Calculated properties

| Formula | Symmetry | Functional | Result |
|---|---|---|---|
| TiCuNaF7 | No. 74 | DFT (r2SCAN) | largest local moment 0.76 Bohr magnetons; spontaneous magnetization 0.00 T; energy by which FM order is favored over the best competing order -28 meV per magnetic atom |
| TbS2 | Cc | DFT (r2SCAN) | V/N 20.4 Å^3/atom |
| Cs3CrTe3 | P63/mcm | a learned potential, which relaxed it where DFT didn't | MLFF-relaxed volume 44.11 Å^3/atom; energy of formation from structural optimisation using only a machine-learning force field -0.819 eV/atom; energy above hull after MLIP-only relaxation 105 meV per atom |
| AlFe4CoO8 | No. 160 | r2SCAN+U | density 4.92 g/cc; signed distance to the hull of all other phases (positive above) 22 meV per atom |